w-aluminum nitride, iridium-for-aluminum substitution, charge -1, spin 3/2, about C3v symmetry, nucleus: N with 3 Al at 1.84 to 1.85 Å and 1 Ir at 2.14 Å, 2.14 Å from the atom with the most spin, mean of 3 alike | PBEsol on HSE06 geometries | isotropic ¹⁴N hyperfine coupling a: 4.88 MHz | axial ¹⁴N hyperfine coupling b (A∥ = a + 2b): 1.49 MHz | quadrupole coupling eQVzz/h of ¹⁴N: 1.73 MHz | net spin on the atom (in its Voronoi cell): 0.197 electrons
beta-silicon nitride (P6_3/m), osmium-for-silicon substitution, charge +2, spin 1, about Cs symmetry, nucleus: N with 2 Si at 1.80 Å and 1 Os at 1.89 Å, 1.89 Å from the atom with the most spin | r2SCAN on HSE06 geometries (remark: the ground state is unsure; in a test radical the isotropic part was over 25% off the all-electron value) | isotropic ¹⁴N hyperfine coupling a: 6.51 MHz | axial ¹⁴N hyperfine coupling b (A∥ = a + 2b): 5.41 MHz
wurtzite gallium nitride (P6_3mc), pair made of a manganese-for-gallium substitution and a silicon-for-gallium substitution, charge 0, spin 5/2, about Cs symmetry, nucleus: N with 3 Ga at 1.90 to 1.91 Å and 1 Mn at 2.07 Å, 2.07 Å from the atom with the most spin, mean of 2 alike | HSE06 | isotropic ¹⁴N hyperfine coupling a: 1.20 MHz | axial ¹⁴N hyperfine coupling b (A∥ = a + 2b): 0.34 MHz | quadrupole coupling eQVzz/h of ¹⁴N: -1.54 MHz | field-gradient asymmetry η: 0.16 | net spin on the atom (in its Voronoi cell): 0.065 electrons | net s spin on the atom (in its PAW sphere): 0.002 electrons